Simulation summary

DFT-r2SCAN run on H impurity at the bcc Mo Σ7 (321)[-111] symmetric tilt GB, ground-state solute position, one solute per 0.93 nm² of boundary finished: shortest H–Mo interatomic distance involving the solute = 1.93 angstrom, Bader charge of the hydrogen solute = -0.50 e, Voronoi cell volume of the H solute = 11.2 Å^3